V5RhZn2 [P-4m2] by MACE-MPA-0 (machine-learned potential) (remark: without LO-TO splitting) -> highest Γ-point phonon frequency 210 cm^-1